DFT results

When Y2Si [Cmcm, #63] is calculated with r²SCAN, the electrons per atom (filled shells, Y 4d) is 2.0, the band centre from the Fermi level (filled shells, Y 4d) is -1.70 eV, the electrons per atom (filled shells, Si 3p) is 3.2 and the band centre from the Fermi level (filled shells, Si 3p) is -2.21 eV.
When Cs2Mn(SO4)F3 [P21/c, #14] is calculated with r2SCAN+U, the electrons per atom (filled shells, O 2p) is 4.9, the band centre from the valence band top (filled shells, O 2p) is -3.19 eV, the electrons per atom (filled shells, F 2p) is 5.7 and the band centre from the valence band top (filled shells, F 2p) is -3.62 eV.
We ran r2SCAN+rVV10 on CrSiSe3 [R-3, #148] and found that its electrons per atom (filled shells, Cr 3d) is 4.7, its band centre from the valence band top (filled shells, Cr 3d) is -1.83 eV, its electrons per atom (filled shells, Si 3p) is 2.4, its electrons per atom (filled shells, Se 4p) is 4.5 and its band centre from the valence band top (filled shells, Se 4p) is -2.55 eV.
When CrFeAs2 [Pnnm, #58] is calculated with r²SCAN, the electrons per atom (filled shells, Cr 3d) is 5.0, the band centre from the Fermi level (filled shells, Cr 3d) is -2.44 eV, the electrons per atom (filled shells, Fe 3d) is 6.6, the band centre from the Fermi level (filled shells, Fe 3d) is -3.17 eV, the electrons per atom (filled shells, As 4s) is 1.7 and the band centre from the Fermi level (filled shells, As 4s) is -11.64 eV.
When Ca3Hf3MoN8 [R-3m, #166] is calculated with r²SCAN, the electrons per atom (filled shells, Hf 5d) is 2.0, the band centre from the valence band top (filled shells, Hf 5d) is -3.19 eV, the electrons per atom (filled shells, Mo 4d) is 3.7, the band centre from the valence band top (filled shells, Mo 4d) is -4.18 eV, the electrons per atom (filled shells, N 2p) is 4.3 and the band centre from the valence band top (filled shells, N 2p) is -2.50 eV.
When Zr2FePd9 [P4/mmm] is calculated with r²SCAN, the electrons per atom (filled shells, Zr 4d) is 2.8, the band centre from the Fermi level (filled shells, Zr 4d) is -3.23 eV, the electrons per atom (filled shells, Fe 3d) is 6.3, the band centre from the Fermi level (filled shells, Fe 3d) is -4.23 eV, the electrons per atom (filled shells, Pd 4d) is 9.3 and the band centre from the Fermi level (filled shells, Pd 4d) is -3.12 eV.
When Hf2TaFe5B2 [P4/mbm] is calculated with r²SCAN, the electrons per atom (filled shells, B 2p) is 2.7 and the band centre from the Fermi level (filled shells, B 2p) is -3.95 eV.
When CsU(PO4)2 [C2/m, #12] is calculated with r2SCAN+U, the electrons per atom (filled shells, Cs 5p) is 6.0, the band centre from the valence band top (filled shells, Cs 5p) is -5.51 eV, the electrons per atom (filled shells, U 6d) is 1.6, the band centre from the valence band top (filled shells, U 6d) is -4.42 eV, the electrons per atom (filled shells, U 5f) is 2.5 and the band centre from the valence band top (filled shells, U 5f) is -1.49 eV.
We ran r²SCAN on VCrGaC [P-3m1] and found that its electrons per atom (filled shells, Ga 4p) is 2.3, its band centre from the Fermi level (filled shells, Ga 4p) is -3.60 eV, its electrons per atom (filled shells, C 2p) is 3.3 and its band centre from the Fermi level (filled shells, C 2p) is -4.62 eV.
When URhSn [P-62m, #189] is calculated with r²SCAN, the electrons per atom (filled shells, Sn 5s) is 1.2, the band centre from the Fermi level (filled shells, Sn 5s) is -7.95 eV, the electrons per atom (filled shells, Sn 5p) is 2.5 and the band centre from the Fermi level (filled shells, Sn 5p) is -3.08 eV.
When Rb2CrAgH6 [P-3m1, #164] is calculated with r²SCAN, the electrons per atom (filled shells, H 1s) is 1.4 and the band centre from the valence band top (filled shells, H 1s) is -2.64 eV.
When Am2Zr7O16 [R-3, #148] is calculated with r²SCAN, the electrons per atom (filled shells, O 2p) is 4.9 and the band centre from the valence band top (filled shells, O 2p) is -6.12 eV.
When C32H24Cl2Cu2N4O6 [P-1] is calculated with r2SCAN+rVV10, the electrons per atom (filled shells, N 2p) is 3.6, the band centre from the valence band top (filled shells, N 2p) is -5.28 eV, the electrons per atom (filled shells, H 1s) is 0.6, the band centre from the valence band top (filled shells, H 1s) is -6.23 eV, the electrons per atom (filled shells, Cu 3d) is 9.3 and the band centre from the valence band top (filled shells, Cu 3d) is -2.10 eV.
We ran r²SCAN on La2AlRhO6 [Fm-3m] and found that its electrons per atom (filled shells, La 5d) is 1.1, its band centre from the valence band top (filled shells, La 5d) is -4.27 eV, its electrons per atom (filled shells, La 4f) is 0.2, its band centre from the valence band top (filled shells, La 4f) is -3.03 eV, its electrons per atom (filled shells, Al 3p) is 0.6 and its band centre from the valence band top (filled shells, Al 3p) is -5.87 eV.
When VPtGe [P21/m, #11] is calculated with r²SCAN, the electrons per atom (filled shells, V 3d) is 4.0, the band centre from the Fermi level (filled shells, V 3d) is -1.96 eV, the electrons per atom (filled shells, Pt 5d) is 8.9, the band centre from the Fermi level (filled shells, Pt 5d) is -4.12 eV, the electrons per atom (filled shells, Ge 4s) is 1.4 and the band centre from the Fermi level (filled shells, Ge 4s) is -9.64 eV.
When Sr2MgPtO6 [R-3, #148] is calculated with r²SCAN, the electrons per atom (filled shells, Pt 5d) is 7.0, the band centre from the Fermi level (filled shells, Pt 5d) is -5.38 eV, the electrons per atom (filled shells, O 2p) is 5.1 and the band centre from the Fermi level (filled shells, O 2p) is -2.53 eV.